- Li8O6V (R-3), (0001) in-plane biaxial strain of +1.5%: PBEsol (remark: doubtful) degree of spin polarisation around E_F 99.68 %